crystal  method  remark  harmonic free energy of adsorption at 10 Pa (200 °C) [eV]  harmonic free energy of adsorption at 10 Pa (300 °C) [eV]  harmonic free energy of adsorption at 10 Pa (400 °C) [eV]
BHCl2(ads) on Ru(0001)  RPBE//rev-vdW-DF2  the same calculation in rev-vdW-DF2 missed its lab check on binding energies  0.21  0.47  0.73